Simulation summary

When cubic ordered In0.75Ga0.25N (space group P-43m, No. 215) is calculated with PBE+D3, the mean atomic volume is 15.0 A^3/atom.